Simulation summary

1. methylated amorphous SiO2 (a model of SiOCH), with 2.8 Si-CH3 and 1.4 OH per nm², bis(ethylcyclopentadienyl)ruthenium adsorbed on a full inhibitor layer of HCOOH (bound by HCOOH + OH* → CHO2* + H2O; 1.4 per nm²), less one molecule per cell,, 1.45 nm² cell: HSE06-D3(BJ)//r2SCAN+rVV10 (remark: not checked against measurements; one patch of a glass that a learned potential made; the slab may have a lower form) molecular adsorption energy (negative if bound) -0.76 eV
2. melt-quenched amorphous InGaZnO4 (quench rate 270 K/ps), O atom (bonded to 2 In and 2 Zn; 3.25 Å from the defect) at interstitial H (charge -1; as H on metal; nearest metals Ga at 1.6 Å, Ga at 2.0 Å, In at 2.6 Å, Zn at 3.5 Å and Zn at 3.5 Å): r²SCAN (remark: not checked against measurements; a learned potential made the glass; usually not the lowest form at this charge; without the cell's charged background, about 0.2 eV higher per unit of positive charge; with the core hole its sign may differ) initial-state O 1s binding-energy shift (relative to its element's mean in the defect-free film) -0.06 eV, initial-state O 1s binding-energy shift (relative to the same atom without the defect) -0.04 eV